Compound & System & Method & Remark & Result \\
\hline
amorphous Al2O3 with 7.2 OH per nm² & reaction SiCl4 → SiCl3* + Cl* (with one of the surface's OH pulled off it and onto the Si in the product's settled form, so that the unit has no bond to the surface), 1.11 nm² cell & r²SCAN+rVV10 & this method missed its lab check on barriers; a higher saddle may lie on the way; includes a surface proton's move; one patch of a glass that a learned potential made; other bonds change too; the slab has a lower form & ETS − EIS, with the adsorbed state as initial state (IS) 0.20 eV \\
model of the native oxide film on cobalt, wurtzite CoO(0001) with bridging OH at a surface density of 5.7 nm⁻² & reaction C4H9S* + H2O → BuSH + OH* at a full inhibitor layer of butanethiol (bound by BuSH + OH* → C4H9S* + H2O; 5.7 per nm²), in-plane cell area 1.40 nm² & rev-vdW-DF2//r²SCAN+rVV10 & r2SCAN+rVV10 missed its lab check on layers' densities and losses; includes a rearrangement of the surface; this method nearly closes the oxide's gap & ETS − EIS, with the adsorbed state as initial state (IS) 0.28 eV \\
bare (111) face of copper & reaction Rh(acac)3 → C15H20O6Rh* + H* (by C-H scission; Rh(acac)3 = tris(acetylacetonato)rhodium), in-plane cell area 1.48 nm² & RPBE//r²SCAN+rVV10 & r2SCAN+rVV10 missed its lab check on barriers; a lower, reacted state exists & ETS − EIS, with the adsorbed state as initial state (IS) 1.52 eV \\
disordered RuO2 layer on Ru(0001), with 3.8 OH per nm² (a model of ruthenium's native oxide) & reaction Ru(chd)(CO)3 → Ru(chd)(CO)2* + CO (Ru(chd)(CO)3 = tricarbonyl(1,3-cyclohexadiene)ruthenium), 1.57 nm² cell & r²SCAN+rVV10 & this method missed its lab check on barriers; a lower, reacted state exists; a structure isn't fully relaxed; one patch of a glass that a learned potential made; other bonds change too & ETS − EIS, with the adsorbed state as initial state (IS) 0.64 eV \\
bare TaN(100) (cubic, distorted) & reaction aniline → C6H6N* + H* (by C-H scission, on the surface's metal atoms), in-plane cell area 1.54 nm² & RPBE//r²SCAN+rVV10 & r2SCAN+rVV10 missed its lab check on barriers; a structure isn't fully relaxed; its electronic state is in doubt; the ideal slab's distortion is peculiar to this cell & ETS − EIS, with the adsorbed state as initial state (IS) 1.10 eV; apparent barrier (transition state vs. separated reactants) 0.84 eV \\
Si(100)-(2×1), with one H on each dimer atom & reaction Si-H* + Ru(acac)2(CO)2 → Si-Ru(acac)(CO)2* + Hacac (Ru(acac)2(CO)2 = bis(acetylacetonato)dicarbonylruthenium), 2.36 nm² cell & ωB97M-V//r²SCAN+rVV10 & r2SCAN+rVV10 missed its lab check on barriers; the saddle may be that of another motion & ETS − EIS, with the adsorbed state as initial state (IS) 1.56 eV; apparent barrier (transition state vs. separated reactants) 0.87 eV \\
SiC (4H polytype, (0001) surface, one H bound to each top Si) & reaction Si-H* + HfCp(NMe2)3 → Si-NMe2* + HfH(C5H5)(NMe2)2 (HfCp(NMe2)3 = (cyclopentadienyl)tris(dimethylamido)hafnium), in-plane cell area 0.98 nm² & HSE06-D3(BJ)//r²SCAN+rVV10 & r2SCAN+rVV10 missed its lab check on barriers; on the hexagonally stacked one of this polytype's two terraces & ETS − EIS, with the adsorbed state as initial state (IS) 2.62 eV; apparent barrier (transition state vs. separated reactants) 1.82 eV \\
amorphous InGaZnO4 with 6.9 OH per nm² & reaction RuCp2 → Ru(C5H5)* + C5H5* (RuCp2 = bis(cyclopentadienyl)ruthenium), 1.16 nm² cell & r²SCAN+rVV10 & this method missed its lab check on barriers; one patch of a glass that a learned potential made; other bonds change too; the saddle may be that of another motion; the slab has a lower form & ETS − EIS, with the adsorbed state as initial state (IS) 2.52 eV; apparent barrier (transition state vs. separated reactants) 1.50 eV \\
hydroxylated rutile-type SnO2(110) with 4.7 μ1-OH and 4.7 μ2-OH per nm² & reaction O-H* + MoCl5 → O-MoCl4* + HCl, in-plane cell area 1.29 nm² & r²SCAN+rVV10 & this method missed its lab check on barriers; includes a surface proton's move; other bonds change too; sensitive to the slab's thickness; the saddle may be that of another motion & ETS − EIS, with the adsorbed state as initial state (IS) 0.84 eV \\
aminated monoclinic HfO2(001) with 3.8 × 10¹⁴ cm⁻² bridging NH2 and 3.8 × 10¹⁴ cm⁻² bridging OH & reaction N-H* + Ru(EtCp)2 → N-Ru(EtCp)* + EtCpH (Ru(EtCp)2 = bis(ethylcyclopentadienyl)ruthenium), in-plane cell area 1.06 nm² & HSE06-D3(BJ)//r²SCAN+rVV10 & r2SCAN+rVV10 missed its lab check on barriers; crowded by its periodic images; the slab has a lower form & ETS − EIS, with the adsorbed state as initial state (IS) 2.62 eV \\
bare (0001) face of ruthenium & reaction MoO2(acac)2 → MoO(acac)2* + O* (MoO2(acac)2 = bis(acetylacetonato)dioxomolybdenum), in-plane cell area 1.57 nm² & rev-vdW-DF2//r²SCAN+rVV10 & r2SCAN+rVV10 missed its lab check on barriers; a bond of the adsorbed molecule is much longer than in the gas; an unconfirmed saddle & ETS − EIS, with the adsorbed state as initial state (IS) 0.16 eV \\
β-Si3N4(0001) with 6.0 OH and 6.0 NH per nm², carrying the product of O-H* + Ru(cymene)(chd) → O-Ru(cymene)(chd·H)* & reaction Ru(cymene)(chd·H)* + H2 → RuH(cymene)* + chd·H2, in-plane cell area 1.50 nm² & HSE06-D3(BJ)//r²SCAN+rVV10 & not checked against measurements; a lower path may exist; the saddle may be that of another motion; the slab has a lower form & ETS − EIS, with the adsorbed state as initial state (IS) 0.56 eV; apparent barrier (transition state vs. separated reactants) 0.45 eV \\
bare (0001) face of cobalt & reaction C5H7O2* + H2 → Hacac + H* at a full inhibitor layer of acetylacetone (enol) (bound by Hacac → C5H7O2* + ½ H2; 2.7 per nm²), in-plane cell area 1.47 nm² & rev-vdW-DF2//r²SCAN+rVV10 & r2SCAN+rVV10 missed its lab check on layers' densities and losses & ETS − EIS, with the adsorbed state as initial state (IS) 1.11 eV; apparent barrier (transition state vs. separated reactants) 1.03 eV; reaction energy including product desorption, relative to the separated reactants 0.42 eV \\
a-Si2N2O with mixed termination (1.7 NH2 + 3.4 OH + 3.4 NH per nm²) & reaction N-H* + Mo(PhEt)2 → N-Mo(PhEt)(PhEt·H)* (Mo(PhEt)2 = bis(ethylbenzene)molybdenum), in-plane cell area 1.18 nm² & ωB97M-V//r²SCAN+rVV10 & r2SCAN+rVV10 missed its lab check on barriers; a lower path may exist; crowded by its periodic images; its edge-sharing tetrahedra may be unusually reactive; one patch of a glass that a learned potential made; the slab has a lower form & ETS − EIS, with the adsorbed state as initial state (IS) 2.73 eV; apparent barrier (transition state vs. separated reactants) 1.63 eV \\
clean TiN(100) surface & reaction C4H7O* + H2 → butanal + H* at a full inhibitor layer of butanal (bound by butanal → C4H7O* + ½ H2; 5.6 per nm²), in-plane cell area 1.78 nm² & optB88-vdW//r²SCAN+rVV10 & r2SCAN+rVV10 missed its lab check on layers' densities and losses & ETS − EIS, with the adsorbed state as initial state (IS) 0.84 eV; apparent barrier (transition state vs. separated reactants) 0.76 eV; reaction energy before product desorption, relative to the separated reactants 0.53 eV; reaction energy including product desorption, relative to the separated reactants 1.75 eV; energy cost of desorbing the volatile by-product 1.22 eV \\
unpassivated, adsorbate-free p(2x2) Si0.5Ge0.5(100) with buckled surface dimers & reaction Si3H8 → SiH2(SiH3)* + SiH3*, in-plane cell area 1.22 nm² & HSE06-D3(BJ)//r²SCAN+rVV10 & r2SCAN+rVV10 missed its lab check on barriers; a higher saddle may lie on the way; a lower path may exist; an unconfirmed saddle; one random arrangement of the alloy & ETS − EIS, with the adsorbed state as initial state (IS) 0.31 eV; apparent barrier (transition state vs. separated reactants) -0.71 eV \\
bare NiSi(010) surface, indexed in Pnma with b as the shortest axis & reaction MoO2Cl2 → MoO2Cl* + Cl*, in-plane cell area 1.13 nm² & r²SCAN+rVV10 & this method missed its lab check on barriers; a higher saddle may lie on the way; a structure isn't fully relaxed; includes a rearrangement of the surface; its electronic state is in doubt; the adsorbed molecule has a nearly broken bond; the path was followed in a higher electronic state; the saddle may be that of another motion; the slab has a lower form & ETS − EIS, with the adsorbed state as initial state (IS) 1.67 eV \\
amorphous SiO2 with 4.1 OH per nm² & reaction O-H* + Ni(dmap)2 → O-Ni(dmap)* + Hdmap (Ni(dmap)2 = bis(1-dimethylamino-2-propoxo)nickel), 1.45 nm² cell & HSE06-D3(BJ)//r²SCAN+rVV10 & r2SCAN+rVV10 missed its lab check on barriers; a spin crossing wasn't calculated; a structure isn't fully relaxed; an unconfirmed saddle; its electronic state is in doubt; one patch of a glass that a learned potential made; the path was followed in a higher electronic state; the slab has a lower form & ETS − EIS, with the adsorbed state as initial state (IS) 0.25 eV; apparent barrier (transition state vs. separated reactants) -1.81 eV \\
bare (110) face of tantalum & reaction Ru(tmm)(CO)3 → C7H5O3Ru* + H* (by C-H scission; Ru(tmm)(CO)3 = tricarbonyl(trimethylenemethane)ruthenium), in-plane cell area 1.23 nm² & optB88-vdW//r²SCAN+rVV10 & r2SCAN+rVV10 missed its lab check on barriers; the adsorbed molecule has a nearly broken bond & ETS − EIS, with the adsorbed state as initial state (IS) 0.64 eV \\
bare Pt(111) & reaction C6H15O3Si* + H2O → Si(nPr)(OMe)3 + OH* at a full inhibitor layer of trimethoxy(propyl)silane (bound by Si(nPr)(OMe)3 → SiC6H15O3* + ½ H2; 1.8 per nm²), 1.67 nm² cell & optB88-vdW//r²SCAN+rVV10 & r2SCAN+rVV10 missed its lab check on layers' densities and losses & ETS − EIS, with the adsorbed state as initial state (IS) 1.68 eV; apparent barrier (transition state vs. separated reactants) 1.16 eV; reaction energy before product desorption, relative to the separated reactants 0.20 eV; reaction energy including product desorption, relative to the separated reactants 1.62 eV; energy cost of desorbing the volatile by-product 1.42 eV \\
bare (111) face of rhodium & reaction Ru(EtCp)2 → C14H17Ru* + H* (by C-H scission; Ru(EtCp)2 = bis(ethylcyclopentadienyl)ruthenium) at a full inhibitor layer of (dimethylamino)trimethylsilane (bound by SiMe3(NMe2) → SiC5H14N* + ½ H2; 2.0 per nm²), less one molecule per cell,, in-plane cell area 0.99 nm² & optB88-vdW//r²SCAN+rVV10 & not checked against measurements; crowded by its periodic images; its electronic state is in doubt; r2SCAN+rVV10's magnetism here may be an artefact & ETS − EIS, with the adsorbed state as initial state (IS) 0.87 eV \\
bare W(110) & reaction [C4H9S]* + Mo(cht)(CO)3 → [C4H9S]Mo(cht)(CO)2* + CO (Mo(cht)(CO)3 = tricarbonyl(cycloheptatriene)molybdenum) at a full inhibitor layer of butanethiol (bound by BuSH → C4H9S* + ½ H2; 6.1 per nm²), 1.48 nm² cell & r²SCAN+rVV10 & not checked against measurements; from a constrained structure, not a true saddle; its electronic state is in doubt & ETS − EIS, with the adsorbed state as initial state (IS) 7.93 eV \\
bare Mo(110) & reaction C3H10NSi* → CH3* + C2H7NSi* at a full inhibitor layer of hexamethyldisilazane (bound by SiMe3(NHSiMe3) → SiC3H10N* + SiC3H9*; 1.3 per nm²), 1.54 nm² cell & RPBE//r²SCAN+rVV10 & r2SCAN+rVV10 missed its lab check on layers' densities and losses & activation energy Ea 1.32 eV \\
Ge(100)-(2×1):H with one H per dimer atom & reaction Ge-H* + B2H6 → Ge-B2H5* + H2, in-plane cell area 1.28 nm² & HSE06-D3(BJ)//r²SCAN+rVV10 & r2SCAN+rVV10 missed its lab check on barriers; a higher saddle may lie on the way; other bonds change too; the saddle may be that of another motion & ETS − EIS, with the adsorbed state as initial state (IS) 1.27 eV; apparent barrier (transition state vs. separated reactants) 0.99 eV \\